Computed values

At the r²SCAN level, MnCuP4 [No. 10] shows a volume of 14 Å³ per atom.
According to PET-MAD-S 1.6 (machine-learned potential), potassium hexafluorobromate (KBrF6) [No. 148] has a volume of 15 Å³ per atom.